Calculated properties

HfZr2SnO8 (Amm2), +6.75% shear strain between [001] and [100]; PBEsol; mean distance to the nearest neighbour 2.043 Å; shortest distance from Sn to its first shell of neighbours 2.053 Å; longest distance from Sn to its first shell of neighbours 2.073 Å
ScSbSeTe2, 2D sheet; PBEsol; mean distance to the nearest neighbour 2.836 Å; height between the outermost atoms 6.939 Å; lattice constant a 4.086 Å; mean distance from the Sc site to its 6 nearest neighbours 2.911 Å
tetragonal PbSiGe2 (No. 115), on the lattice of SnSiGe2; r2SCAN; mean distance to the nearest neighbour 2.485 Å; mean distance from the Pb site to its 4 nearest neighbours 2.637 Å
PtNiO4, 2D sheet, +2% biaxial strain in its plane; PBEsol; mean distance to the nearest neighbour 1.924 Å; height between the outermost atoms 1.840 Å; shortest distance from O to its first shell of neighbours 1.895 Å; longest distance from O to its first shell of neighbours 2.016 Å
MnP-type NiSi, +1.12% shear strain between [100] and [010]; PBE; mean distance to the nearest neighbour 2.287 Å; shortest distance from Si to its first shell of neighbours 2.287 Å; longest distance from Si to its first shell of neighbours 2.685 Å
tetragonal Pb2SbF (No. 123), on the lattice of Ba2SbF; PBEsol; mean distance to the nearest neighbour 2.925 Å; mean distance from the Pb site to its 2 nearest neighbours 2.719 Å
ferroelectric NbLiO3 (No. 161), +1% uniaxial strain along [1-100], other dimensions held; PBE; mean distance to the nearest neighbour 1.925 Å; shortest distance from O to its first shell of neighbours 1.881 Å; longest distance from O to its first shell of neighbours 2.283 Å
NaCl-type LaS, +2% biaxial strain in the (001) plane, other dimensions held; PBE; mean distance to the nearest neighbour 2.939 Å; shortest distance from La to its first shell of neighbours 2.939 Å; longest distance from La to its first shell of neighbours 2.998 Å
Be3CS (P3m1), -3.6% biaxial strain in the (0001) plane, other dimensions held; PBE+D3(BJ); mean distance to the nearest neighbour 1.861 Å; shortest distance from Be to its first shell of neighbours 1.815 Å
trigonal Cd6SSe5 (No. 156), +3.38% shear strain between [0001] and [11-20]; PBE; mean distance to the nearest neighbour 2.651 Å; shortest distance from Se to its first shell of neighbours 2.671 Å; longest distance from Se to its first shell of neighbours 2.693 Å
trigonal SnCuAuSb (No. 156), on the lattice of AuCuSnBi; PBE; mean distance to the nearest neighbour 2.765 Å; mean distance from the Sb site to its 6 nearest neighbours 2.899 Å
tetragonal VTiO4 (No. 109), +2.25% biaxial strain in the (001) plane, other dimensions held; PBEsol; mean distance to the nearest neighbour 1.851 Å; shortest distance from O to its first shell of neighbours 1.841 Å; longest distance from O to its first shell of neighbours 2.095 Å